Computed values

compound & symmetry & method & remark & result \\
\hline
MoMgSb$_{2}$ & Pmma & r2SCAN+rVV10 & - & maximum local moment m$_{max}$ 1.39 Bohr magnetons; μ_0M_s 0.00 T; magnitude of the spin polarisation of the Fermi-level density of states 0.00 %; energetic preference for ferromagnetism over the lowest-lying alternative ordering -75.9 meV per magnetic atom \\
MnC6S & Amm2, orthorhombic & r2SCAN+rVV10 & - & maximum local moment m$_{max}$ 4.27 Bohr magnetons; μ_0M_s 0.00 T; magnitude of the spin polarisation of the Fermi-level density of states 0.00 %; energetic preference for ferromagnetism over the lowest-lying alternative ordering -67 meV per magnetic atom \\
Cu$_{3}$RuMnAs & Pmc2$_{1}$ & DFT-r2SCAN & the magnetic order is undecided & maximum local moment m$_{max}$ 3.95 Bohr magnetons; μ_0M_s 0.61 T; magnitude of the spin polarisation of the Fermi-level density of states 1 %; energetic preference for ferromagnetism over the lowest-lying alternative ordering 0.0 meV per magnetic atom \\
FeMn$_{2}$LuSr$_{2}$O$_{9}$ & P2$_{1}$/c & r2SCAN+U & - & maximum local moment m$_{max}$ 3.88 Bohr magnetons; μ_0M_s 0.77 T; energetic preference for ferromagnetism over the lowest-lying alternative ordering 2 meV per magnetic atom \\
Fe$_{2}$PbO$_{4}$ & Ama2 & DFT-HSE06 & - & maximum local moment m$_{max}$ 3.70 Bohr magnetons; μ_0M_s 0.00 T \\
ZrFeF$_{7}$ & C2/c & r2SCAN+U+rVV10 & - & maximum local moment m$_{max}$ 4.10 Bohr magnetons; μ_0M_s 0.00 T; energetic preference for ferromagnetism over the lowest-lying alternative ordering -99 meV per magnetic atom \\
VNb$_{2}$O$_{7}$ & Cm & r2SCAN+U+rVV10 & the magnetic order is undecided & maximum local moment m$_{max}$ 0.77 Bohr magnetons; μ_0M_s 0.09 T; energetic preference for ferromagnetism over the lowest-lying alternative ordering 0.0 meV per magnetic atom \\
MnCa$_{2}$GeO$_{6}$ & P2$_{1}$/c & DFT-r2SCAN & the magnetic order is undecided & maximum local moment m$_{max}$ 2.48 Bohr magnetons; μ_0M_s 0.34 T; energetic preference for ferromagnetism over the lowest-lying alternative ordering 0.4 meV per magnetic atom \\